With HSE06 on r2SCAN+rVV10 geometries, we obtain for a slab model of the antipolar orthorhombic Pbca Hf0.5Zr0.5O2 (100) surface (free-standing, 6 cation layers) (orientation given in the axes of a 10.0 × 5.2 × 5.1 Å cell, Hf planes alternating with Zr planes, 3 H2O per surface, in-plane cell area 27 Å²) (remark: not checked against measurements) an E_rel w.r.t. monoclinic P21/c bulk and H2O(g) at 0 K of -28.2 meV per cation and a bulk energy of the parent phase with respect to monoclinic P21/c bulk of 55.4 meV per cation.
With r2SCAN+rVV10, we obtain for a free-standing (-111) film of 5 cation layers cut from monoclinic (P21/c) ZrO2 (with 3 H2O taken up on each face per 44 Å² cell) (remark: not checked against measurements) an E_rel w.r.t. monoclinic P21/c bulk and H2O(g) at 0 K of -20.7 meV per cation.
With one-shot HSE06 on r2SCAN+rVV10 orbitals and geometries, we obtain for a free-standing HfO2 slab (parent phase: tetragonal P42/nmc, orientation: (101), cation layers: 6) (indexed with a = 3.6 Å, b = 3.6 Å, c = 5.2 Å, coverage of 2 H2O per 45 Å² on each surface) (remark: not checked against measurements) an E_rel w.r.t. monoclinic P21/c bulk and H2O(g) at 0 K of 206.6 meV per cation and a bulk energy of the parent phase with respect to monoclinic P21/c bulk of 155.5 meV per cation.